Q: What does ωB97M-V/C-PCM//B3LYP-D4 give for the aqueous cleavage of the Ta-N bond of TaO(OH)2-NHTaO(OH)2 (a cluster model of the oxidised surface of a nitride of Ta) by HO2⁻ (keeping its O-O bond) (3 extra explicit H2O, [etchant] = 1 M, incoming ligand coordinates to the metal first) (remark: this method missed its lab check; a lower path may exist; the metal has fewer neighbors than in many solids, so may react far more easily than its film; the metal may hold too few waters; ωB97M-V's barriers on metals are below measured ones; forms with a further bridge, which can be much lower, were left out)?
A: The Gibbs free energy barrier at 25 °C (largest rise from the reactants or any preceding minimum, including off-path minima) is 64.5 kJ/mol and the log10 of the Eyring rate constant per bond (s⁻¹) at 25 °C and 1 M etchant is 1.5.

Task: estimate the PBEsol + Boltzmann transport with a constant relaxation time result for Nb4Si5V2 [Ibam] (geometry optimized at the r²SCAN level, axis convention c < a < b) (remark: the same calculation in r2SCAN missed its lab check on Hall coefficients for a constant mean free path; a component's sign depends on the scattering that is assumed).
Answer: low-field Hall coefficient R0 for H ∥ a at T = 295 K -5.38 ×10⁻¹⁰ m³/C, initial slope dρ_H/dB of the ordinary Hall resistivity for B ∥ b at 295 K (negative if electron-like) -3.28 ×10⁻¹⁰ m³/C, low-field ordinary RH (295 K, H ∥ c) -2.76 ×10⁻¹⁰ m³/C and orientationally averaged weak-field ordinary Hall coefficient at 295 K -3.81 ×10⁻¹⁰ m³/C